Calculated properties

bare Mo(110) slab, C atom (bonded to 3 H and Zn) of intact adsorbed ZnMe2, surface concentration Γ = 0.89 nm⁻²; PBEsol ΔSCF on r²SCAN+rVV10 geometries (remark: its lab check passed, but had no case like this; at best metastable, as a reacted form is lower); E_B(C 1s) (E_F = 0, calibrated to one experimental line): 283.37 eV
bare Ir(111), C atom (in C8H20N2Si; bonded to N and 3 C; C-N 1.51 Å, C-C 1.52 to 1.53 Å) of reacted SiH2(NHtBu)2 (split into C8H20N2Si (on Ir) and 2 × H (on Ir)), coverage 0.63 per nm²; PBEsol ΔSCF on r²SCAN+rVV10 geometries (remark: its lab check passed, but had no case like this; other products may be lower); E_B(C 1s) (E_F = 0, calibrated to one experimental line): 285.79 eV
amorphous Si3N4 with 4.3 F and 4.3 NH per nm², C atom (bonded to 2 C and N) of intact adsorbed aniline, coverage 0.86 per nm²; PBEsol ΔSCF on r²SCAN+rVV10 geometries (remark: its lab check passed, but had no case like this; one small patch, and a learned potential made the glass; the surface is metastable, as it has a lower form); E_B(C 1s) (adsorbate-free surface E_vac = 0, calibrated to one experimental line): 291.27 eV
hydroxylated α-Al2O3(1-102) surface with 4.1 terminal and 4.1 bridging OH groups per nm², C atom (in C2H5S; bonded to 2 H, C and S) of reacted EtSH (split into C2H5S (on Al) and H (on O)), surface concentration Γ = 0.82 nm⁻²; HSE06 ΔSCF on r²SCAN+rVV10 geometries (remark: its lab check passed, but had no case like this; other products may be lower); E_B(C 1s) (adsorbate-free surface E_vac = 0, calibrated to one experimental line): 290.03 eV
bare Cu(111) slab, C atom (bonded to 3 H and O; one of 3 alike) of intact adsorbed SiPh(OMe)3, surface concentration Γ = 0.67 nm⁻²; RPBE ΔSCF on r²SCAN+rVV10 geometries (remark: its lab check passed, but had no case like this); E_B(C 1s) (E_F = 0, calibrated to one experimental line): 286.59 eV
dried a-SiO2 with strained, exposed Si atoms and 1.4 free OH groups per nm², C atom (bonded to 2 H and 2 C; C-C 1.52 to 1.54 Å) of intact adsorbed (benzene)(1,3-cyclohexadiene)ruthenium, surface concentration Γ = 0.69 nm⁻²; HSE06 ΔSCF on r²SCAN+rVV10 geometries (remark: its lab check passed, but had no case like this; one small patch, and a learned potential made the glass; the surface is metastable, as it has a lower form); E_B(C 1s) (adsorbate-free surface E_vac = 0, calibrated to one experimental line): 290.87 eV
hydroxylated m-HfO2(-111) with 2.3 terminal OH, 2.3 bridging OH and 2.3 H2O per nm², C atom (bonded to 3 H and O) of intact adsorbed MeOH, surface concentration Γ = 0.76 nm⁻²; r²SCAN ΔSCF on r²SCAN+rVV10 geometries (remark: its lab check passed, but had no case like this); E_B(C 1s) (adsorbate-free surface E_vac = 0, calibrated to one experimental line): 292.02 eV
OH-terminated m-ZrO2(-111) (4.5 bridging OH nm⁻²), C atom (bonded to 2 F and C, and to O of the surface) of intact adsorbed hexafluorobutadiene, surface concentration Γ = 0.75 nm⁻²; HSE06 ΔSCF on r²SCAN+rVV10 geometries (remark: its lab check passed, but had no case like this); E_B(C 1s) (adsorbate-free surface E_vac = 0, calibrated to one experimental line): 295.87 eV
pristine TiN(100), C atom (in CH3O; bonded to 3 H and O) of the adsorbed product of the step MeOH → OMe* + H* (MeOH dissociates at a bond to H), surface concentration Γ = 0.86 nm⁻²; r²SCAN ΔSCF on r²SCAN+rVV10 geometries (remark: its lab check passed, but had no case like this; the program warned about the relaxation's electronic state; the product may have lower forms; the hole is probably overscreened in this small cell); E_B(C 1s) (E_F = 0, calibrated to one experimental line): 286.85 eV
hydroxylated wurtzite ZnO(10-10) (OH_t 3.0 nm⁻², OH_br 3.0 nm⁻², H2O 3.0 nm⁻²), C atom (in C9H24HfN3; bonded to 2 H, N and C; one of 3 alike) of the adsorbed product of the step O-H* + Hf(NEtMe)4 → O-Hf(NEtMe)3* + HNEtMe, surface concentration Γ = 0.75 nm⁻²; r²SCAN ΔSCF on r²SCAN+rVV10 geometries (remark: its lab check passed, but had no case like this; the product may have lower forms); E_B(C 1s) (adsorbate-free surface E_vac = 0, calibrated to one experimental line): 290.07 eV
hydroxylated rutile SnO2(110) slab, 4.7 terminal OH and 4.7 μ-OH per nm², C atom (in C2H8NOSn; bonded to 3 H and N; one of 2 alike) of the adsorbed product of the step (O)2Sn(NMe2)2* + H2O → (O)2Sn(NMe2)(OH)* + HNMe2 (earlier: Sn(NMe2)4 binds at O-H and loses NMe2 as HNMe2, then the grafted group loses NMe2 as HNMe2 to another O-H), surface concentration Γ = 0.78 nm⁻²; HSE06 ΔSCF on r²SCAN+rVV10 geometries (remark: its lab check passed, but had no case like this; one NMe2 had taken a further hydrogen beforehand, which the equation doesn't show; the product may have lower forms); E_B(C 1s) (adsorbate-free surface E_vac = 0, calibrated to one experimental line): 291.37 eV
pristine Cu2O(111), C atom (in C3H7Cl2Si; bonded to 3 H and C) of reacted Si(nPr)Cl3 (split into C3H7Cl2Si (on Cu and O) and Cl (on Cu)), surface concentration Γ = 0.81 nm⁻²; r²SCAN ΔSCF on r²SCAN+rVV10 geometries (remark: its lab check passed, but had no case like this; another termination may be more stable; the surface is metastable, as it has a lower form; includes a rearrangement of the slab; other products may be lower); E_B(C 1s) (adsorbate-free surface E_vac = 0, calibrated to one experimental line): 289.71 eV
hydroxylated β-Ga2O3(010), with 5.8 terminal OH and 5.8 bridging OH per nm², C atom (in C4H10Ga; bonded to 3 H and C; C-C 1.54 Å) of the adsorbed product of the step O-H* + GaEt3 → O-GaEt2* + C2H6, coverage 0.73 per nm²; r²SCAN ΔSCF on r²SCAN+rVV10 geometries (remark: its lab check passed, but had no case like this; the product may have lower forms); E_B(C 1s) (adsorbate-free surface E_vac = 0, calibrated to one experimental line): 289.52 eV
Ru(0001), with a full layer of H in fcc hollows, C atom (bonded to 2 F, and to 2 Ru of the surface) of intact adsorbed CF2, coverage 0.99 per nm²; r²SCAN ΔSCF on r²SCAN+rVV10 geometries (remark: its lab check passed, but had no case like this; at best metastable, as a reacted form is lower; a bond of the surface opens); E_B(C 1s) (E_F = 0, calibrated to one experimental line): 287.06 eV
OH-terminated anatase TiO2(001) (4.7 terminal OH nm⁻²), C atom (in C4H8O; bonded to H, O and C, and to O of the surface) of reacted butanal (turned into C4H9O2 (with OH from the slab, on Ti)), surface concentration Γ = 0.78 nm⁻²; PBEsol ΔSCF on r²SCAN+rVV10 geometries (remark: the real surface's full reconstruction is left out; other products may be lower); E_B(C 1s) (adsorbate-free surface E_vac = 0, calibrated to one experimental line): 293.20 eV
bare W(110) slab, C atom (in CO; bonded to O, and to 2 W of the surface) of the adsorbed product of the step Co(C5H5)(CO)* → Co(C5H5)* + CO* (earlier: CoCp(CO)2 dissociates at its bond to CO), surface concentration Γ = 0.88 nm⁻²; PBEsol ΔSCF on r²SCAN+rVV10 geometries (remark: its lab check passed, but had no case like this; the product may have lower forms); E_B(C 1s) (E_F = 0, calibrated to one experimental line): 285.14 eV
Si(100)-(2×1), with one NH2 and one H on each dimer, and every NH2 on the same side of the row, C atom (in C2H6In; bonded to 3 H and In; one of 2 alike) of the adsorbed product of the step N-H* + InMe3 → N-InMe2* + CH4, coverage 0.85 per nm²; PBEsol ΔSCF on r²SCAN+rVV10 geometries (remark: its lab check passed, but had no case like this; the product may have lower forms); E_B(C 1s) (adsorbate-free surface E_vac = 0, calibrated to one experimental line): 288.04 eV
bare Ge(100) p(2×2) surface with tilted dimers, C atom (bonded to 3 H and N; one of 8 alike) of intact adsorbed Hf(NMe2)4, surface concentration Γ = 0.78 nm⁻²; PBEsol ΔSCF on r²SCAN+rVV10 geometries (remark: its lab check passed, but had no case like this); E_B(C 1s) (adsorbate-free surface E_vac = 0, calibrated to one experimental line): 290.86 eV
clean diamond(100) in the symmetric-dimer (2×1) structure, surface C atom (bonded to 3 C, and to C of the adsorbate; 0.1 Å above the adsorbate-free surface's top heavy atom) beside reacted SiMe3Cl (split into C2H6ClSi (on C) and CH3 (on C)), surface concentration Γ = 0.99 nm⁻²; PBEsol ΔSCF on r²SCAN+rVV10 geometries (remark: its lab check passed, but had no case like this; other products may be lower); E_B(C 1s) (adsorbate-free surface E_vac = 0, calibrated to one experimental line): 290.77 eV; carbon 1s core-electron binding energy shift (ΔCEBE) from the same level in the substrate: -0.29 eV
bare Co(0001), C atom (in C5MoO5; bonded to O and Mo, and to 3 Co of the surface) of the adsorbed product of the step Mo(CO)6 → Mo(CO)5* + CO*, coverage 1.19 per nm²; RPBE ΔSCF on r²SCAN+rVV10 geometries (remark: its lab check passed, but had no case like this; the product may have lower forms); E_B(C 1s) (E_F = 0, calibrated to one experimental line): 285.21 eV
bare Al(111) slab, C atom (in C6H7; bonded to 3 H and C) of reacted Pt(MeCp)Me3 (split into C3H9Pt (on Al) and C6H7 (on Al)), surface concentration Γ = 0.91 nm⁻²; RPBE ΔSCF on r²SCAN+rVV10 geometries (remark: its lab check passed, but had no case like this; other products may be lower; the hole is probably overscreened in this small cell; a charge-transfer final state, so the main line may lie higher); E_B(C 1s) (E_F = 0, calibrated to one experimental line): 285.56 eV
hydroxylated hexagonal La2O3(0001) (10.0 OH/nm²), C atom (bonded to 3 H and C; one of 2 alike) of intact adsorbed iPrOH, surface concentration Γ = 0.83 nm⁻²; r²SCAN ΔSCF on r²SCAN+rVV10 geometries (remark: its lab check passed, but had no case like this; one of several forms of this termination; the surface is metastable, as it has a lower form; a little less sure, as it converged slowly); E_B(C 1s) (adsorbate-free surface E_vac = 0, calibrated to one experimental line): 289.15 eV